Q: What does PBEsol give for substitutional tellurium on the sulfur site in TiS (space group P-6m2) (1/27 substitution)?
A: The substitution energy E_sub is 3.0 eV.